First-principles data

According to DFT (LDA), a nanosheet of ordered GeSe₀.₅Te₀.₅ in P2₁/m, monoclinic (2 layers) has a conduction band minimum below the vacuum level of 4.19 eV.
At the HSE03 level, the In₂NP (112̄0) surface in P3m1, trigonal (3.9 Å film) shows a computed band gap of 2.21 eV.